Co at the Σ5 (210)[001] symmetric tilt grain boundary in bcc Nb (substituting for Nb 3.4 Å from the boundary plane, one solute atom per 0.98 nm²) was studied in r²SCAN (remark: this method missed its lab check; the two sides sheared, so it depends on the coverage), where its segregation energy from a substitutional site in bulk Nb (negative if bound) equals -0.06 eV.
the gas-phase reaction Si(CH3)3(N(C(CH3)(NCH(CH3)2))(CH(CH3)2)) → Si(CH3)3(N(C(CH3)(NH))(CH(CH3)2)) + CH3CHCH2 was studied in PBE0-D3(BJ) (remark: the same calculation in ωB97M-V missed its lab check on main-group barriers), where its activation enthalpy at 298 K (one step) equals 260.9 kJ/mol and its activation entropy at 298 K and 1 bar (one step) equals -3 J/(mol K).
a 3-layer stack of GaSe in AbbA BccB CbbC stacking (stacking listed bottom to top, anions in uppercase) was studied in HSE06 on r²SCAN+rVV10 geometries (remark: not checked against measurements), where its share of the conduction band minimum on layer 2 from the bottom equals 41 % and its share of the conduction band minimum on layer 3 from the bottom equals 28 %.
N on O's site in alpha-Al2O3 (space group R-3c) (charge -1, no free-carrier scattering, averaged over directions) was studied in PBEsol (partly with r²SCAN force constants) + T-matrix and Boltzmann transport (remark: the same calculation in r2SCAN missed its lab check on dopants that give free carriers; the defect's scattering is probably a little low), where its threshold defect concentration (lowering the lattice thermal conductivity at 300 K by 10%) equals 3.7e+20 cm⁻³.